Li2Cu3SbO8 (R-3) / r2SCAN / r²SCAN energy gap without spin-orbit interaction 0.69 eV